Simulation summary

r2SCAN meta-GGA gives K₂HfNbO₆ (space group Fm3̄m, cubic) a mean atomic volume of 14 Å^3/atom.

DFT-LDA predicts that CsTlIn₂Cl₄ (space group P2/m, monoclinic) (remark: doubtful) has an effective mass of electrons of 0.44 m0.

AM05+SOC predicts that Mg₄AuSn (space group I422, tetragonal) has a density of states within about 0.2 eV of the Fermi energy of 0.410 states/eV per atom.

HSE03 gives BaRh (space group P63/mmc) (remark: without LO-TO splitting) a highest optical phonon frequency at Γ of 293 cm^-1.